Computed values

compound	symmetry	theory	formation energy [eV per atom]
PtSi2P2	Cc	r²SCAN+rVV10	-0.51
Ba8Ge	Fm-3m	r2SCAN meta-GGA	-0.15